- NaCu5O2(SeO3)2Cl3 in Pnma: r2SCAN+U mean Bader atomic volume of sodium 10.1 Å³, mean Bader atomic volume of copper 10.9 Å³, mean Bader atomic volume of selenium 16.2 Å³, mean Bader atomic volume of chlorine 32.3 Å³, mean Bader atomic volume of oxygen 13.4 Å³
- P in Pm, #6: r2SCAN+rVV10 CB effective mass m<sub>n</sub>* within the layers 0.48 m0, m<sub>e</sub>* (DOS) 2.5 m0, N<sub>c</sub> at room temperature 9.8e+19 cm^-3, ΔE to next CB 0.04 eV, hole effective mass m<sub>h</sub>* 0.70 m0, hole effective mass parallel to the layers 0.52 m0; vs experiment: P (black, Cmce): hole mass = 0.17 m_e (principal component 1)